Within HSE06 hybrid DFT, W on Ga's site with added H near the interface of amorphous Al2O3 on amorphous InGaZnO4 (0.5 Å into the amorphous InGaZnO4 from interface 1) (remark: one site in one model; includes a wider rearrangement of the stack; the passivant doesn't stay bonded at the defect; not checked against measurements) is found to have a defect passivation energy, H$_{2}$ molecule reference, mid-gap Fermi level of amorphous InGaZnO$_{4}$ (negative = energy released) of -1.03 eV. Within RPBE//r2SCAN+rVV10, the reaction Si2H6(g) → Si2H5* + H* (dissociative adsorption) at two neighbouring rebonded atoms at a step's foot (bare Si and bare Si) on rebonded SB steps on clean Si(001)-(2×1) (in-plane supercell area 4.73 nm²) (remark: r2SCAN+rVV10 missed its lab check on barriers; the steps were kept buckled, though a level form with spins is lower in some methods) is found to have an apparent barrier referenced to separated reactants of 0.23 eV. Within optB88-vdW//rev-vdW-DF2, SiClF$_{3}$(a) → SiF$_{3}$(a) + Cl(a) on the Si-terminated (111) face of NiSi$_{2}$ (remark: not checked against measurements) is found to have a reaction energy E$_{rxn}$, non-interacting separate adsorbates of -0.82 eV. The (V$_{\mathrm{Al}}$–H$_{\mathrm{i}}$) defect complex in wurtzite aluminum nitride [P6$_{3}$mc] (charge -2, atom: Al with 4 N at 1.79 to 1.91 Å, 3.1 Å from the defect) was studied in r2SCAN meta-GGA, where its ground-state partial charge on aluminum from Bader analysis equals 2.40 e and its Bader charge difference Δq of Al (defective minus pristine crystal) equals 0.00 e. HfCp2Me2 adsorbed on amorphous SiO2 with 4.1 OH per nm² (coverage 0.69 × 10¹⁴ cm⁻², molecular state) was studied in r2SCAN+rVV10 (remark: one small patch, and a learned potential made the glass; the surface is metastable, as it has a lower form), where its E$_{def}$(surface) equals 0.10 eV, its distortion energy of the adsorbate, E$_{dist}$,ads equals 0.08 eV, its interaction energy between the deformed adsorbate and the deformed surface equals -1.35 eV and its nonlocal vdW term of the adsorption energy equals -0.66 eV. Within r2SCAN+rVV10 on rev-vdW-DF2 geometries, an ordered monolayer of the phosphonic acid C2H7O3P (R-PO(OH)2 → RPO3H* + H*, R = ethyl, H* on a surface anion) on bare monoclinic HfO2(-111) (2.29 molecules per nm², 1 per cell) (remark: not checked against measurements; protons moved, so the layer isn't quite the equation's product) is found to have an average reaction energy per adsorbate (uncoated surface and gas as reference, negative = favourable) of -4.19 eV. the aqueous cleavage of the Si-N bond of SiF2-NH in the ring SiF2NH(SiH2NH)2 (a cluster model of silicon nitride) by water (microsolvated by 3 additional waters, in pure water, associative channel) was studied in PBE0-D3(BJ)/SMD//B3LYP-D4 (remark: this method missed its lab check; the change with temperature is unreliable; ωB97M-V's Si-N barriers are far below those from measured etch rates), where its lg(k/s⁻¹) per bond from Eyring theory in pure H2O at 80 °C equals 3.0 and its lg(k/s⁻¹) per bond from Eyring theory in pure H2O at 160 °C equals 3.2. A surface Ru atom (bonded to 9 Ru, and to Ru of the adsorbate; level with the adsorbate-free surface's top heavy atom) beside intact adsorbed RuO4 on adsorbate-free Ru(0001) (at a coverage of 0.99/nm²) was studied in r2SCAN on r2SCAN+rVV10 geometries (remark: partly dissociated, with a bond stretched by over 18%; at best metastable, as a reacted form is lower), where its initial-state Bader charge of Ru (no core hole) equals 0.00 e and its net Bader charge of the core-ionized ruthenium atom, core-hole charge included equals -0.30 e. Within ωB97X-D3(BJ), the gas-phase reaction AlF$_{3}$ + HCOOH → Al(HCOO)F$_{2}$ + HF is found to have a r(Al–F) of the reacting bond in the first reactant of 1.64 angstrom, an Al–F Mayer bond order in the first reactant (reacting bond) of 1.15, an Al Hirshfeld charge (first reactant) of 0.86 e, a reacting H-O bond distance in reactant 2 of 0.97 angstrom and a MBO(H–O) for the reacting bond in the second reactant of 0.95. gaseous CrOBr2 (name: dibromooxochromium) was studied in CCSD(T)//ωB97X-D3(BJ) (remark: not checked against measurements; spin-contaminated), where its vertical ionization energy equals 10.23 eV, its adiabatic ionisation energy equals 10.11 eV, its vertical electron affinity EA_v equals 2.40 eV and its EA (adiabatic) equals 2.89 eV. Within r2SCAN+rVV10, ClF3 adsorbed on hydroxylated rutile SnO2(110), with 4.7 terminal OH and 4.7 bridging OH per nm² (coverage 0.78 per nm², intact) (remark: not checked against measurements; depends on the slab's thickness; a bond of the surface opens) is found to have an adsorption energy, defined as E(adsorbate/surface) − E(surface) − E(free adsorbate) of -0.96 eV. *N$_{2}$O → *NO + *N over Ir(111) was studied in harmonic transition-state theory on rev-vdW-DF2 (remark: this method missed its lab check on barriers), where its log₁₀ of the forward rate constant k$_{f}$ (s⁻¹) at 200 °C equals 9.9, its log₁₀ of the forward rate constant k$_{f}$ (s⁻¹) at 300 °C equals 10.4, its log₁₀ of the forward rate constant k$_{f}$ (s⁻¹) at 400 °C equals 10.8, its log10 of the reverse rate coefficient in s⁻¹ per surface site at 300 °C, for unit coverages of the reacting species equals -1.1 and its base-10 logarithm of the reactive sticking coefficient at 300 °C equals -1.0. a (111) superlattice of perovskite SrTiO3 and LaAlO3 (2 and 2 cation planes in turn, stress-free) was studied in HSE06 on r2SCAN+rVV10 geometries (remark: not checked against measurements), where its formation energy relative to 0.5 perovskite SrTiO$_{3}$ + 0.5 perovskite LaAlO$_{3}$ equals 40.4 meV per formula unit. Within LAK on r2SCAN geometries, an O atom (bonded to 2 Ga and 1 Zn at 1.83 to 2.01 Å) in InGaZnO$_{4}$ (amorphous, low density, 4.75 g/cm³) (quenched sample no. 6, free of defects) (remark: such values missed their lab check; a learned potential made the glass) is found to have a ¹⁷O quadrupolar coupling constant C_Q of 5.48 MHz. A Ga atom (bonded to 4 O; 3.81 Å from the defect) at an O vacancy (charge +2; the missing O was bonded to 3 Ga; nearest metals Ga at 2.0 Å, Ga at 2.2 Å, Ga at 2.4 Å, Zn at 3.1 Å and Ga at 3.1 Å) in non-crystalline Ga-Zn oxide of metal composition Ga:Zn = 2:1 was studied in LAK on r2SCAN geometries (remark: such values missed their lab check; a learned potential made the glass), where its ⁷¹Ga QCC (C_Q) equals -10.5 MHz. Within HSE06 (partly with r2SCAN force constants) + T-matrix and Boltzmann transport, C$_{\mathrm{P}}$ in 3C-gallium phosphide (q = -1, n$_{def}$ = 1 × 10²⁰ cm⁻³, no scattering by free carriers) (remark: the same calculation in r2SCAN missed its lab check on dopants that give free carriers; the defect's scattering is probably a little low) is found to have a 200 K lattice thermal conductivity of 128 W/(m K), a 400 K lattice thermal conductivity of 62.8 W/(m K) and a 600 K lattice thermal conductivity of 40.5 W/(m K). Ga-site Y at the (111) ISF in gallium antimonide (GaSb) [F$\bar{4}$3m] (in the q = 0 charge state) was studied in r2SCAN meta-GGA (remark: not checked against measurements), where its E$_{seg}$ at the site nearest the fault plane, negative for binding equals -0.184 eV and its change in fault energy per 1% of sites, estimated for a dilute random solid solution equals -2.6 mJ/m². Within rev-vdW-DF2//r2SCAN+rVV10, tricarbonyl(2,3-dimethylbutadiene)ruthenium adsorbed on a full inhibitor layer of aniline (bound by aniline → C6H6N* + ½ H2; 4.5 per nm²), less one molecule per cell, on clean TiN(100) (in-plane cell area 1.78 nm²) (remark: not checked against measurements) is found to have an adsorption energy for molecular (undissociated) adsorption, negative if favorable of -0.26 eV. the gas-phase dissociative ionization e⁻ + SnH2(CO) → SnH2⁺ (as loosely held pieces) + CO + 2 e⁻ was studied in r2SCAN-D4//ωB97X-D3(BJ) (remark: not checked against measurements), where its thermochemical threshold at 0 K equals 8.44 eV. Within PBEsol ΔSCF on r2SCAN+rVV10 geometries, a C atom (bonded to H and 2 C, and to Mo of the surface; one of 2 alike) of intact adsorbed RuCp2 on adsorbate-free Mo(110) (at a coverage of 0.89/nm²) (remark: not checked against measurements; partly dissociated, with a bond stretched by over 18%) is found to have a vacuum-referenced C 1s binding-energy shift (work function of the adsorbate-free surface added) vs. C bonded to H, 2 C and Ru in gas-phase bis(cyclopentadienyl)ruthenium of -1.52 eV. A Cl atom (in Cl3Mo; bonded to Mo, and to 3 W of the surface) of the adsorbed product of the step MoCl4* → MoCl3* + Cl* (earlier: MoCl5 dissociates at its bond to Cl) on bare W(110) (coverage 0.88 per nm²) was studied in r2SCAN on r2SCAN+rVV10 geometries (remark: the product may have lower forms), where its initial-state Bader charge of Cl (no core hole) equals -0.65 e, its net Bader charge of the core-ionized chlorine atom, core-hole charge included equals -0.15 e and its Bader electrons gained by the adsorbate upon core-hole creation (overestimates the charge transfer) equals 0.66. The reaction SiHCl3(g) → SiHCl2* + Cl* (dissociative adsorption) at the two atoms of one dimer (bare Si and bare Si) on H-passivated Si(001)-2×1, except at the reaction site, with a single subsurface Sb atom just below that site (in-plane supercell area 2.36 nm²) was studied in r2SCAN+rVV10 (remark: not checked against measurements), where its pre-reaction adsorption energy, negative when bound equals -0.37 eV and its overall reaction energy, from the separated reactants to the product equals -1.51 eV. The reaction Hf(NO3)4 → Hf(NO3)3* + NO3* on a-MoO$_{3}$ with 4.1 OH/nm² (Mo native oxide model) (supercell area 1.46 nm², p$_{gas}$ = 10 Pa) was studied in transition-state theory on HSE06-D3(BJ)//r2SCAN+rVV10 (remark: r2SCAN+rVV10 missed its lab check on sticking probabilities; a higher saddle may lie on the way; an unconfirmed saddle; an upper limit; one patch of a glass that a learned potential made; with estimated vibrations), where its log10 of the rate constant from the adsorbed state in s⁻¹ at 250 °C equals 3.7. Within rev-vdW-DF2, the reaction CH3NCH2CH2N* → CH2NCH2CH2N* + H* on Al/Ni-terminated NiAl(110) (remark: not checked against measurements) is found to have a reaction energy E$_{rxn}$, non-interacting separate adsorbates of 0.28 eV. An H atom (neighbours In at 1.85 Å (which has 4 O), In at 1.88 Å (4 O); nearest O at 2.57 and 2.59 Å) at an O vacancy holding two H (charge +1; as two H on metals; the missing O was bonded to 3 In and 1 Zn; nearest metals In at 2.2 Å, In at 2.2 Å, In at 2.5 Å, Zn at 2.6 Å and In at 3.3 Å) in non-crystalline In-Zn oxide of metal composition In:Zn = 2:1 was studied in HSE06 on r2SCAN geometries (remark: a learned potential made the glass; the structure isn't a minimum in HSE06; this form is never the stable one in HSE06), where its s-like net spin within the atom's PAW radius equals 0.014 electrons. Within r2SCAN meta-GGA, tin at the Σ3 (112)[1$\bar{1}$0] symmetric tilt grain boundary in fcc rhodium (substituted for the most compressed Rh atom, one solute atom per 0.71 nm² of grain boundary) (remark: this method missed its lab check) is found to have an E$_{seg}$ relative to a substitutional site in bulk Rh (negative if bound) of 0.15 eV. As$_{\mathrm{Ga}}$ in zinc blende gallium arsenide [F$\bar{4}$3m] (spin-polarized, total moment 1 μB at charge state +1 and 0 μB at charge state 0) was studied in HSE06 hybrid DFT (remark: this level is far from its measurements), where its (0/+1) donor level above the valence band equals 0.84 eV and its (0/+1) donor level below the conduction band equals 0.51 eV. the gas-phase abstraction TiF4 + CH3 → TiF3 + CH3F was studied in CCSD(T)//ωB97X-D3(BJ) (remark: the same calculation in ωB97M-V missed its lab check on activation energies; its basis overbinds saddles with such heavy atoms, so the barrier is probably too low), where its enthalpy barrier at 298 K with respect to the free reactants on the doublet potential energy surface equals 147.0 kJ/mol. Within B2GP-PLYP-D3(BJ)//ωB97X-D3(BJ), the gas-phase dissociative electron attachment e⁻ + InFBr → InBr⁻ + F (remark: not checked against measurements) is found to have a thermochemical threshold at 0 K of 2.16 eV. A C atom (in C5H13AlO; bonded to H, O and 2 C) of reacted AlMe2(OiPr) (inserted into a surface Ge-Si bond) on H:Si$_{0.5}$Ge$_{0.5}$(100)-(2×1) with both atoms of every dimer singly H-terminated (at a coverage of 0.82/nm²) was studied in r2SCAN+rVV10 (remark: one random arrangement of the alloy; other products may be lower), where its C–H bond length equals 1.09 angstrom, its C–O bond length equals 1.50 angstrom, its internuclear distance of the carbon-carbon bond equals 1.51 angstrom and its height above the topmost non-hydrogen atom of the adsorbate-free surface equals 2.7 angstrom. a polar o-phase (Pca21) ZrO$_{2}$ (111) film with 2 layers of metal ions and vacuum on both sides (1×2 slab, polar c axis, 1 extra O²⁻ on the as-cut positive face and as many missing from the as-cut negative face per 92 Å² cell) was studied in r2SCAN+rVV10 (remark: not checked against measurements; the film left that phase as it relaxed, and what it became depends on the search), where its average bond length in cation layer 1 from the positive polar surface equals 2.110 angstrom and its average bond length in cation layer 2 from the positive polar surface equals 2.112 angstrom. the isolated neutral S–Cs diatomic system (lowest electronic state found, classical scattering, repulsive part of the potential, vs. center-of-mass energy) was studied in scalar-relativistic Hartree-Fock (remark: not checked against measurements), where its MTCS at 100 eV equals 4.91 Å², its MTCS at 300 eV equals 2.87 Å², its MTCS at 1000 eV equals 1.39 Å² and its MTCS at 3000 eV equals 0.661 Å².